DFT results

1. alpha-quartz silicon(IV) oxide in P3₂21, trigonal, (As(Si)–Fᵢ) defect complex, charge +1, spin 1/2, about C1 symmetry, nucleus: O with 2 Si at 1.60 to 1.62 Å, 4.06 Å from the atom with the most spin: r2SCAN on HSE06 geometries (remark: in a test radical the isotropic part was over 25% off the all-electron value) isotropic hyperfine interaction with the oxygen-17 nucleus -5.04 MHz, anisotropic part b of the ¹⁷O hyperfine interaction (A∥ = a_iso + 2b) -5.24 MHz
2. α-Al2O3 in R-3c, vacancy of Al next to interstitial H, charge 0, spin 1, about C1 symmetry, nucleus: O with 3 Al at 1.87 to 1.96 Å, 2.98 Å from the atom with the most spin: HSE06 (remark: the ground state is unsure) isotropic hyperfine interaction with the oxygen-17 nucleus -23.8 MHz, anisotropic part b of the ¹⁷O hyperfine interaction (A∥ = a_iso + 2b) -59.8 MHz, ¹⁷O quadrupolar coupling constant CQ -13.1 MHz, η 0.20, ∫(ρ↑ − ρ↓) dV over the atom's Voronoi cell 0.770 electrons, s-projected spin magnetization within the atom's PAW sphere 0.012 electrons